{"formula": "Pd2BiO4", "sg": "P-1", "case": "Pb substituting for Pd (site 3 of 4), 1 in 8", "xc": "PBEsol", "DOS near EF (about ±0.4 eV) [states/eV per atom]": 0.207}
{"formula": "GaNiPtSc", "sg": "P6_3mc", "case": "(11-20)-oriented surface, 10.4 Å thin film", "xc": "HSEsol", "E_vac − EF [eV]": 4.30}
{"formula": "Ba2MgAu6Al", "sg": "R-3m", "xc": "PET-OMat-S (machine-learned potential)", "heat of formation [eV per atom]": -0.61}
{"formula": "InSrBa", "sg": "F-43m", "xc": "LDA", "calculated band-gap energy [eV]": 0.00}
{"formula": "Al2AgTi", "sg": "I-4m2", "case": "(100)-oriented surface, 7.8 Å thin film", "xc": "PBEsol+SOC", "DOS near EF (about ±0.2 eV) [states/eV per atom]": 1.001}
{"formula": "Al2B2N3As", "sg": "Cm", "case": "(010)-oriented surface, 4.0 Å thin film", "xc": "r2SCAN", "remark": "doubtful: a label or description may not fit the structure that was computed", "electron affinity χ [eV]": 3.39}
{"formula": "Cu5Ta", "sg": "P4/mmm", "case": "(101)-oriented surface, 10.5 Å thin film", "xc": "r2SCAN", "avg. NN distance rNN [Å]": 2.494, "slab thickness between the outermost nuclei [Å]": 9.393, "shortest interatomic distance [Å]": 2.406}
{"formula": "La4GeAs2", "sg": "I-42d", "case": "In-for-Ge substitution (In_Ge), 1-in-4 replacement", "xc": "HISS", "DOS near EF (about ±0.4 eV) [states/eV per atom]": 0.659}
{"formula": "SnAu3Sb2", "sg": "I4/mmm", "xc": "PET-MAD-S 1.6 (machine-learned potential)", "minimum optical phonon frequency ω_min at the Γ point (imaginary modes negative) [cm-1]": 14.87}
{"formula": "CdAg2SiSSe3", "sg": "Cm", "xc": "PBEsol", "average electron effective mass [m_0]": 0.09}
{"formula": "Sr2CaP2O8", "sg": "R-3m", "case": "Ge substituting for P, 1 in 8", "xc": "HSE06", "remark": "doubtful: it includes the strain energy of another functional's geometry", "substitution energy E_sub [eV]": 6.69}
{"formula": "FeMgLiO3", "sg": "C2", "case": "neutral Fe vacancy (V_Fe), calculated in a cell of 36 atoms", "xc": "LC-ωPBE", "calculated largest spacing between adjacent energy levels near the Fermi level [eV]": 6.818, "calculated HOMO-LUMO gap [eV]": 6.818, "total spin moment ms of the cell [μ_B]": 2, "largest atomic spin magnetic moment [μ_B]": 4.123}
{"formula": "Bi6As2SbS11", "sg": "P1", "case": "closely spaced dopants", "xc": "r2SCAN", "remark": "doubtful: it includes the strain energy of another functional's geometry", "pair interaction energy E_int (negative values indicate attraction) [eV]": -2.275}
{"formula": "Cd2MgSTe2", "sg": "Cm", "case": "I-for-Te substitution (I_Te) (next to 2 Cd and 2 Mg), 1-in-12 replacement", "xc": "HSE06", "calculated largest spacing between adjacent energy levels near the Fermi level [eV]": 1.783, "calculated HOMO-LUMO gap [eV]": 0.000}
{"formula": "Ge4C", "case": "thin (11-20)-oriented layer, thickness ≈ 7 Å, indexed as {110} in the underlying cubic cell, Si substituted for the outermost Ge", "xc": "PBEsol", "E_vac − EF [eV]": 4.79}
{"formula": "Au6Pd", "sg": "P4/mmm", "xc": "r2SCAN", "calculated band-gap energy [eV]": 0.00}
{"formula": "TeSe2", "sg": "R-3m", "case": "two-dimensional (2D) nanosheet, 3-layer stack", "xc": "HSE06+D3", "cleavage energy [J m⁻²]": 0.23}
{"formula": "ferroelectric NbLiO3", "sg": "R3c", "case": "H-for-O substitution (H_O), 1-in-24 replacement", "xc": "DD-r²SCANH", "remark": "doubtful", "calculated largest spacing between adjacent energy levels near the Fermi level [eV]": 3.844, "total spin moment ms of the cell [μ_B]": 1, "largest atomic spin magnetic moment [μ_B]": 0.292, "experiment": "undoped NbLiO3 (R3c): optical gap = 3.78 eV"}
{"formula": "In2Pt4LaCa", "sg": "P-6m2", "case": "(11-20)-oriented surface, 4.6 Å thin film", "xc": "r2SCAN", "avg. NN distance rNN [Å]": 2.717, "slab thickness between the outermost nuclei [Å]": 2.589, "shortest interatomic distance [Å]": 2.652}
{"formula": "Al2CuIr", "sg": "Cmme", "case": "Pb-for-Ir substitution (Pb_Ir), 12.5% Pb doping", "xc": "MVS", "DOS near EF (about ±0.4 eV) [states/eV per atom]": 0.229}
{"formula": "CdZnSeTe", "sg": "I212121", "case": "Bi substituting for Se (site 2 of 2), 1 in 8", "xc": "r2SCAN", "remark": "doubtful", "substitution energy E_sub [eV]": 2.41}
{"formula": "CsSrSbBr6", "sg": "P312", "case": "neutral Br vacancy, 27-atom cell, from the pure elements", "xc": "HSE06", "remark": "doubtful: it includes the strain energy of another functional's geometry", "ΔEf [eV]": 2.41}
{"formula": "AlGa3Ca", "sg": "I4mm", "xc": "PET-OMat-S (machine-learned potential)", "mean atomic volume [Å³/atom]": 21.0}
{"formula": "AuRbCsP", "sg": "Ama2", "xc": "PBEsol", "minimum optical phonon frequency ω_min at the Γ point (imaginary modes negative) [cm-1]": 35.14}